| Formula | Case | Theory | Transition-state interatomic distance of the N–N bond broken in the reaction [Å] | Lower bound on the magnitude of the imaginary frequency at the transition state [cm^-1] |
|---|---|---|---|---|
| bare Mo(110) surface | reaction N2H4 → NH2* + NH2* (dissociative adsorption), lateral cell area of 1.12 nm² | r2SCAN+rVV10 | 1.81 | 606 |